Simulation summary

Ni2Mg3Si (Fd-3m, #227) by r2SCAN -> permittivity at 633 nm (ε1) -10, permittivity at 633 nm (ε2) 28
Au5Sb (Cmmm, #65) by r2SCAN -> permittivity at 633 nm (ε1) -17, permittivity at 633 nm (ε2) 22
AgRh2Mg4 (R-3m, #166) by r2SCAN -> permittivity at 633 nm (ε1) -11, permittivity at 633 nm (ε2) 14
ZnRh3Y2 (P6_3/mmc, #194) by r2SCAN -> permittivity at 633 nm (ε1) -2.0, permittivity at 633 nm (ε2) 23
InZnPtLa2 (P2_1/m, #11) by r2SCAN -> permittivity at 633 nm (ε1) -1.2, permittivity at 633 nm (ε2) 19
Ga2In2Pt3 (C2/m, #12) by r2SCAN -> permittivity at 633 nm (ε1) -8.0, permittivity at 633 nm (ε2) 11
Nb2ScSr3O9 (P-3m1, #164) by r2SCAN -> permittivity at 633 nm (ε1) 2.0, permittivity at 633 nm (ε2) 0.46
MgLa8 (I4/mmm, #139) by r2SCAN -> permittivity at 633 nm (ε1) -18, permittivity at 633 nm (ε2) 21
Zn2IrZr (Pmmn, #59) by r2SCAN -> permittivity at 633 nm (ε1) 11, permittivity at 633 nm (ε2) 24
NbZr4N4 (I4/m, #87) by r2SCAN -> permittivity at 633 nm (ε1) -4.4, permittivity at 633 nm (ε2) 22
AlAuMg (Pnma, #62) by r2SCAN -> permittivity at 633 nm (ε1) -12, permittivity at 633 nm (ε2) 13
Sc6C2NSe3 (C2/m, #12) by r2SCAN -> permittivity at 633 nm (ε1) 13, permittivity at 633 nm (ε2) 5.9
AgPd9Y2 (P4/mmm, #123) by r2SCAN -> permittivity at 633 nm (ε1) 4.9, permittivity at 633 nm (ε2) 16
Sr2NiRh3Ga4 (P-4m2) by r2SCAN -> permittivity at 633 nm (ε1) -8.3, permittivity at 633 nm (ε2) 16
Pd5Sc6 (Cmmm, #65) by r2SCAN -> permittivity at 633 nm (ε1) -5.6, permittivity at 633 nm (ε2) 7.5
Bi2Cd (I4_122, #98) by r²SCAN+rVV10 -> permittivity at 633 nm (ε1) 6.7, permittivity at 633 nm (ε2) 41
AlAg2Sc (Fm-3m, #225) by r2SCAN -> permittivity at 633 nm (ε1) -5.9, permittivity at 633 nm (ε2) 15
InAg3Sr4 (Pmm2, #25) by r2SCAN -> permittivity at 633 nm (ε1) -7.5, permittivity at 633 nm (ε2) 8.9
Co2FeSc3 (P4/mmm, #123) by r2SCAN -> permittivity at 633 nm (ε1) 5.5, permittivity at 633 nm (ε2) 14
pyrite-type PbO2 by r2SCAN -> permittivity at 633 nm (ε1) 6.4, permittivity at 633 nm (ε2) 2.7
Hf3Fe2Ir (P4/mmm) by r2SCAN -> permittivity at 633 nm (ε1) 6.3, permittivity at 633 nm (ε2) 19
YMgSc4Se8 (R3m) by r²SCAN+rVV10 -> permittivity at 633 nm (ε1) 6.8, permittivity at 633 nm (ε2) 0.17
TaTi3Te8 (R-3m, #166) by r²SCAN+rVV10 -> permittivity at 633 nm (ε1) 5.1, permittivity at 633 nm (ε2) 4.7
PtY4AsTe2 (P2/m, #10) by r²SCAN+rVV10 -> permittivity at 633 nm (ε1) 7.3, permittivity at 633 nm (ε2) 3.2
MgSc3O (Cm, #8) by r2SCAN -> permittivity at 633 nm (ε1) -3.0, permittivity at 633 nm (ε2) 15
CaZn5Al7 (Imm2) by r2SCAN -> permittivity at 633 nm (ε1) -34, permittivity at 633 nm (ε2) 28
Ti5N3H2 (R-3m) by r2SCAN -> permittivity at 633 nm (ε1) -3.9, permittivity at 633 nm (ε2) 27
IrNi2Ca2 (C2/c, #15) by r2SCAN -> permittivity at 633 nm (ε1) -1.8, permittivity at 633 nm (ε2) 17
Mg2HfNbN4 (P2/m) by r2SCAN -> permittivity at 633 nm (ε1) 4.1, permittivity at 633 nm (ε2) 0.55
Zn6Pd5 (Immm, #71) by r2SCAN -> permittivity at 633 nm (ε1) -10, permittivity at 633 nm (ε2) 11
AlCu2 (Cmcm, #63) by r2SCAN -> permittivity at 633 nm (ε1) -7.9, permittivity at 633 nm (ε2) 8.0
thiospinel Ni2CoS4 (Fd-3m) by r2SCAN -> permittivity at 633 nm (ε1) 4.0, permittivity at 633 nm (ε2) 16